Calculated properties

## bond scission of adsorbed CH3NCH that gives CH3N* and CH* on the Al-terminated (100) surface of NiAl
harmonic transition-state theory on RPBE//rev-vdW-DF2 results
log10 kf(200 °C) in s⁻¹: 2.4
log10 kf(300 °C) in s⁻¹: 4.4
log10 kf(400 °C) in s⁻¹: 5.9
300 °C reverse rate constant per site at unit coverages, log10(k/s⁻¹): 2.1

## o-HfO2 (Pca2_1, orthorhombic), (Zr_Hf + La_Hf) complex, charge 0, spin 1/2, about C1 symmetry, nucleus: Hf with 7 O at 2.01 to 2.32 Å, 2.09 Å from the atom with the most spin
DD-PBE0 on HSE06 geometries results
remark: a lower, rearranged state exists; the electron may be partly the host's own; the isotropic part lacks core polarization
A_iso(¹⁷⁷Hf): -23.1 MHz
dipolar ¹⁷⁷Hf hyperfine coupling constant T (A∥ = a_iso + 2T): -1.00 MHz

## ferroelectric Pca2_1 Hf0.5Zr0.5O2(001) film sandwiched between Ti-terminated TiN(111) electrodes under short-circuit conditions, 8 cation planes thick, ordered alloy, rock-salt TiN strained to fit the film, abrupt single-domain model, polarization counted from cubic fluorite, with 1/2 F added for each outermost cation at its top interface
LDA on r2SCAN+rVV10 geometries results
remark: not checked against measurements; sensitive to spin
shift in the average of the top and bottom electron barriers on switching the polarization from down to up: 0.26 eV

## Mo3Al (Pm-3n), Mn migration by the vacancy mechanism, on Mo's site, paired with a vacancy of Mo
optB86b-vdW on r2SCAN geometries results
remark: not checked against measurements
Eb(solute–vacancy), with Eb > 0 for attraction: 0.02 eV

## orthorhombic Hf0.5Zr0.5O2 between TiN(111) electrodes with 5.6 more O per nm², interstitial O (1.2 Å outside the electrode's outer plane that the polarization points towards; nearest its centre are O at 0.0 Å, Hf at 2.0 Å and Ti at 2.1 Å) in a stack
PBEsol on r2SCAN geometries results
remark: atoms' shifts narrowly missed their lab check; one small model of the interface; the oxide has a head-to-head domain wall; includes a wider rearrangement of the stack; atoms move off their sites
defect-induced initial-state Hf 4f CLS of a single atom at 2.0 Å from the centre of the defect: 0.20 eV
initial-state ΔBE(Ti 2p) due to the defect (avg. of 3 atoms, 2.1 Å from defect center): 0.00 eV
defect-induced initial-state O 1s CLS of a single atom at 2.7 Å from the centre of the defect: -0.22 eV
defect-induced initial-state O 1s CLS of a single atom at 2.8 Å from the centre of the defect: -0.03 eV
initial-state ΔBE(N 1s) due to the defect (avg. of 2 atoms, 2.9 Å from defect center): 0.01 eV
defect-induced initial-state O 1s CLS of a single atom at 2.9 Å from the centre of the defect: 0.28 eV

## cubic ordered AlSb0.75As0.25 (P-43m, cubic), B_As, an ordered alloy
r2SCAN+rVV10 with HSE06 band edges results
remark: not converged with the cell's size; spin-orbit coupling matters here, and is left out; a charge may not be stable
E(-/0) - E_VBM: 0.32 eV
E_CBM - E(-/0): 1.10 eV

## bixbyite In2O3 (Ia-3, cubic), Si_i, charge +4, no free-carrier scattering, 1e20 defects/cm³
r2SCAN + T-matrix and Boltzmann transport results
remark: this method missed its lab check on dopants that give free carriers; the defect's scattering is probably a little low
lattice thermal conductivity at 300 K with defect scattering from force-constant changes only (defect mass neglected): 8.61 W/m-K

## amorphous InGaO_x (In/Ga = 2/1), O atom (bonded to 3 In at 2.08 to 2.20 Å), defect-free, quenched sample 6
LAK on r2SCAN geometries results
remark: such values missed their lab check; a learned potential made the glass
¹⁷O quadrupolar coupling constant C_Q: 3.90 MHz

## gaseous SnCl2(PMe3), name: dichloro(trimethylphosphine)tin
G0W0@ωB97X-D3(BJ)//ωB97X-D3(BJ) results
remark: not checked against measurements
ionization energy of occupied level 2, counted from the highest, degenerate levels grouped: 10.0 eV
ionization energy of occupied level 3, counted from the highest, degenerate levels grouped: 10.4 eV
ionization energy of occupied level 4, counted from the highest, degenerate levels grouped: 10.7 eV
ionization energy of occupied level 5, counted from the highest, degenerate levels grouped: 11.1 eV
ionization energy of occupied level 6, counted from the highest, degenerate levels grouped: 11.4 eV
ionization energy of occupied level 7, counted from the highest, degenerate levels grouped: 11.7 eV

## gaseous Ru(EtCp)Me, name: (ethylcyclopentadienyl)(methyl)ruthenium
G0W0@ωB97X-D3(BJ)//ωB97X-D3(BJ) results
remark: not checked against measurements
ionization energy of occupied level 13, counted from the highest, degenerate levels grouped: 15.4 eV
ionization energy of occupied level 14, counted from the highest, degenerate levels grouped: 16.9 eV
ionization energy of occupied level 15, counted from the highest, degenerate levels grouped: 17.9 eV
ionization energy of occupied level 16, counted from the highest, degenerate levels grouped: 18.2 eV
ionization energy of occupied level 17, counted from the highest, degenerate levels grouped: 20.5 eV
ionization energy of occupied level 18, counted from the highest, degenerate levels grouped: 22.6 eV

## rutile TiO2 codoped with 1 Dy_Ti and 1 F_O per 16 f.u., lowest arrangement found, stress-free, space group Cm, the ideal rutile cell's axes a ≤ b
LDA results
remark: the same calculation in r2SCAN+rVV10 missed its lab check; the rutile cell can't hold a distortion that may lower it; the cell is polar, so this may be a frozen ferroelectric's response; undoped rutile TiO2 comes out much too soft
soft-mode frequency ωs in the a direction: 87 cm^-1
frequency of the soft mode polarized along b: 87 cm^-1
soft-mode frequency along the c axis: 61 cm^-1
Δε_soft/ε_ion along a: 0.15
relative weight of the soft mode in the phonon part of the permittivity (E ∥ b): 0.27
relative weight of the soft mode in the phonon part of the permittivity (E ∥ c): 0.49

## gas-phase dissociative electron attachment e⁻ + SbMe2(tBu) → SbMe2 + tBu⁻
r2SCAN-D4//ωB97X-D3(BJ) results
remark: not checked against measurements
0 K thermochemical threshold energy: 2.09 eV

## amorphous SiO2 with 1.4 free OH per nm², one impact of a neutral 5 eV F atom, incident along the normal, aimed at a point 0.1 Å from the highest Si atom, on a line that passes 1.28 Å from O at the top and 1.96 Å from H 0.1 Å above the top, slab at 0 K
r2SCAN molecular dynamics results
remark: not checked against measurements; one trajectory, not a mean; a learned potential made the glass
relaxed depth of the remaining F relative to the host's highest atom, positive below: 0.4 angstrom
broken-bond count in the slab among the atoms that remain, after relaxation: 0.00
post-relaxation number of new bonds between the remaining slab atoms: 0.00

## Li substituting for W in amorphous W50Si20N30, mean over sites
RPBE on r2SCAN geometries results
remark: not checked against measurements; a learned potential made the glass; other atoms move most in some hops; some hops end in hardly any well; only 2 sites gave a value; sites were chosen for an easy hop of the host's atom
activation barrier for a jump into an adjacent vacant W site: 0.43 eV

## rutile (TiO2), (H_i + V_O) complex, charge +1, atom: Ti with 5 O at 1.87 to 1.94 Å and 1 H at 2.11 Å, 2.1 Å from the defect
PBEsol ΔSCF on r2SCAN geometries results
remark: such values missed their lab check, which had only other elements; the H fills the vacancy
Ti 2p core-level shift relative to the perfect crystal: -0.22 eV

## N-terminated ε-TaN(10-11) surface with one N atom 0.8 Å below it replaced by Hf, Hf relaxes off the site
r2SCAN+rVV10 on rescaled rev-vdW-DF2 geometries results
remark: the same calculation in rev-vdW-DF2 missed its lab check on pure metals
replacement energy of N by Hf, with solid Hf as the Hf source and gaseous NH3 minus 3/2 H2 as the N reservoir: 2.28 eV

## ferroelectric NbLiO3, Pd_Nb
HSE06 results
remark: this charge state isn't settled
nearest-neighbour Pd–O distance, charge state +7: 1.87 angstrom
Δr(Pd) from the lattice site, q = +7: 0.51 angstrom
nearest-neighbour Pd–O distance, charge state +6: 1.87 angstrom
Δr(Pd) from the lattice site, q = +6: 0.48 angstrom

## the reaction Ni(CH2CHCH2)2* → Ni(CH2CHCH2)* + CH2CHCH2* on Si-terminated NiSi2(111) precovered with 7.8 Cl per nm², 1.15 nm² cell
rev-vdW-DF2 results
remark: this method missed its lab check on clean surfaces' barriers; the surface itself rearranges; the layer rearranges into a higher form than its reference, and a lower one may exist; it binds differently on the clean surface
transition-state destabilisation relative to the clean surface, both energies referenced to the gas (positive = less stable): 3.18 eV

## diamond cubic Si (Fd-3m), Pt on Si's site next to Zn on Si's site, in its lowest form at each charge
HSE06 results
relaxation volume for q = -1, EF at the VBM: 0.7 Å3
ΔV_rel (q = -1, EF = EC): 3.6 Å3
lowest (most negative or least positive) strain derivative of the formation energy among defect orientations, (001) biaxial tension, charge state -1, Fermi level at the valence band maximum: -41 meV/%
biaxial strain coefficient of the defect formation energy ((001) plane, tensile positive), highest value over all orientations, charge state -1, Fermi energy at the valence-band edge: 12 meV/%
strain derivative of the defect formation energy for uniaxial stress along [110] (tensile strain positive), charge state -1, EF at the VBM, minimum over defect orientations: -77 meV/%
upper limit over orientations of the formation energy vs. tensile strain slope, uniaxial stress along [110], charge -1, Fermi energy at the valence band edge: 39 meV/%

## SiH2Cl2 adsorbed on fluorinated monoclinic ZrO2(001), with 7.5 bridging F per nm², coverage 0.93 per nm², reacted: split into SiH2Cl (on O and Zr) and Cl (on Zr), 1 Si-Cl bond opened
ωB97M-V//r2SCAN+rVV10 results
remark: not checked against measurements; other products may be lower
reactive chemisorption energy, gas-phase reference (negative = exothermic): -1.95 eV

## zinc-blende Si0.5Ge0.5 (F-43m, cubic), (O_i + O_i) complex, an ordered alloy, charge 0, Cs symmetry, atom: the other of the defect's two O, with 1 Si and 1 Ge as neighbours
r2SCAN results
ωE (stiffest axis, all other atoms clamped): 824 cm^-1
second-highest vibrational wavenumber from the single-atom partial Hessian (all other atoms frozen): 462 cm^-1
single-atom vibrational frequency in the softest direction with all other atoms frozen: 172 cm^-1

## gaseous Cr(acac)3, name: tris(acetylacetonato)chromium
G0W0@ωB97X-D3(BJ)//ωB97X-D3(BJ) results
remark: not checked against measurements
ionization energy of occupied level 31, counted from the highest, degenerate levels grouped: 23.7 eV
ionization energy of occupied level 32, counted from the highest, degenerate levels grouped: 24.3 eV
ionization energy of occupied level 33, counted from the highest, degenerate levels grouped: 31.1 eV

## amorphous InGaO_x (In/Ga = 3/1), O atom (bonded to 3 In and 1 Ga; 2.46 Å from the defect) at interstitial H (charge -1; as H on metal; nearest metals In at 1.7 Å, In at 2.0 Å, In at 3.0 Å, In at 3.3 Å and In at 3.4 Å)
LAK on r2SCAN geometries results
remark: such values missed their lab check; a learned potential made the glass; usually not the lowest form at this charge
¹⁷O quadrupolar coupling constant C_Q: -1.92 MHz

## missing O atom near the interface of a SiO2 film on Si(110), 5.0 Å into the amorphous SiO2 from interface 1, total charge 0, reaction: Si-Si + a free H atom → Si• + H-Si, or a bridge of H
LC-ωPBE results
remark: one path at one site in one model; not checked against measurements
ΔEIS vs. the neutral site and an isolated H atom: 0.11 eV
transition-state energy relative to the neutral site plus a free H atom: 1.61 eV
E_fin relative to the isolated neutral site and a free H atom: -1.50 eV

## BN (F-43m), Zn on B's site, charge 0, spin 1/2, about C3v symmetry, nucleus: B with 4 N at 1.53 to 1.57 Å, 1.53 Å from the atom with the most spin, mean of 3 alike
HSE06 results
remark: in a test radical the isotropic part was over 25% off the all-electron value
isotropic ¹¹B hyperfine coupling constant: -15.9 MHz
b(¹¹B) (A∥ = a + 2b): 1.56 MHz

## the transition state of the gas-phase ligand exchange NbF5 + BBr3 → NbBrF4 + BBr2F, singlet path
ωB97X-D3(BJ) results
imaginary frequency ν‡ (absolute value): 235 cm^-1
sum of Hirshfeld atomic charges Σq over the fragment from reactant 1: -0.07 e

## adsorbed Co monomer on compressively strained Al(111) (3%, biaxial)
PBEsol results
remark: not checked against measurements; the adatom is metastable, as it's lower once it enters or rearranges the surface; functionals disagree on its spin
lowest hopping diffusion barrier: 0.206 eV

## heavily vanadium-doped SiGe (F-43m, 1.5×10²¹ dopant atoms/cm³ on 6.25% of the germanium sites), ordered alloy, periodic array of neutral dopants, at the undoped r2SCAN lattice, no spin-orbit coupling
r2SCAN results
remark: not checked against measurements
shift of the valence band maximum on doping, referenced to the host atomic cores: -0.165 eV
retained spectral weight at the valence band maximum (VBM): 75 %
V-projected weight of the valence-band edge: 20 %
exchange splitting of the valence band maximum (minority minus majority spin): 0.238 eV

## aqueous conversion of [Mg(C2O4)(OH)(H2O)3]⁻ (octahedral, singlet, ligand bound by 2 carboxyl O) to [Mg(C2O4)(OH)(H2O)]⁻ (tetrahedral, singlet, ligand bound by 2 carboxyl O), balanced by liquid water; ligand, in any protonation state: oxalate
r2SCAN-D4/SMD//B3LYP-D4 with no outer waters results
remark: not checked against measurements
change in standard Gibbs free energy at 25 °C: 18.0 kJ mol⁻¹

## amorphous GaZnO_x (Ga/Zn = 2/1), Zn atom (bonded to 3 O and 1 H; to 4 O without the defect; 1.75 Å from the defect) at an O vacancy holding one H (charge -1; as H on metal; the missing O was bonded to 2 Ga and 1 Zn; nearest metals Ga at 1.6 Å, Zn at 1.8 Å, Ga at 3.1 Å, Zn at 3.4 Å and Ga at 3.5 Å)
r2SCAN results
remark: not checked against measurements; a learned potential made the glass; metals trap two of the electrons; without the cell's charged background, about 0.2 eV higher per unit of positive charge; with the core hole its sign may differ
initial-state Zn 1s binding energy relative to the average for zinc in the defect-free film: 0.18 eV
initial-state Zn 1s core-level binding energy shift relative to the same atom in the defect-free structure: 0.64 eV

## polar orthorhombic (Pca21) ZrO2 with Ge on 3.12% of the cation sites and Sn on 3.12% of the cation sites, stress-free, one quasi-random Zr30GeSnO64 cell, uniform polarization reversal through the tetragonal structure
r2SCAN+rVV10 results
mean distance moved by the anions relative to the cations: 0.519 angstrom
path-averaged Z* per anion: -1.95 e

## α-GeSe (Pnma), Sr on Ge's site
r2SCAN+rVV10 with HSE06 band edges results
only stable charge state: 0.00 e